Computed values

| compound | space group | functional | result |
|---|---|---|---|
| La11AgAl6B60 | P4/mmm | r2SCAN meta-GGA | bulk modulus 156 GPa |
| Ca2PtSi3 | P6/mmm | r2SCAN meta-GGA | net magnetic moment 0.00 μB/atom |
| LuAlTe3 | R3m, no. 160 | HSE06+D3 | net magnetic moment 0.00 μB/atom |
| Y3Pt | Pnma, no. 62 | r2SCAN meta-GGA | formation energy -0.76 eV/atom |